DFT results

Co3 N1 Rh1 [Pm3̄m, cubic], neutral V_N defect, 40 atoms per supercell
functional: r2SCAN
electronic density of states near the Fermi level (within about 0.4 eV): 0.829 states/eV per atom
DOS spin polarization near EF: -79.51 %
maximum local spin moment: 2.055 μ_B

Ag1 Cu1 S6 [P1̄, triclinic], neutral Ag_Cu defect, 32 atoms per supercell
functional: rVV10
electronic density of states near the Fermi level (within about 0.4 eV): 0.327 states/eV per atom

Sr2CaAu [Cmcm]
functional: vdW-DF-cx
electronic density of states near the Fermi level (within about 0.4 eV): 0.894 states/eV per atom

Cd7 Na1 O8 [P4/mmm, tetragonal], long dopant–dopant distance
functional: LDA
electronic density of states near the Fermi level (within about 0.4 eV): 0.514 states/eV per atom